First-principles data

Calculations on AlBN₂ (space group No. 156) (-4.5% equibiaxial strain in (0001)) with PBEsol yield a calculated band gap Eg of 2.83 eV.